First-principles data

dimolybdenum carbide (space group P$\bar{3}$1m) | r2SCAN meta-GGA | E$_{form}$: -0.11 eV/atom; vs experiment: Mo2C (hexagonal, P63/mmc): formation enthalpy = -11 kcal/mol
fluorite ceria | HSE06 hybrid DFT | E$_{form}$: -3.47 eV/atom; vs experiment: formation enthalpy = -1088.7 kJ/mol (cerianite, 298.15 K)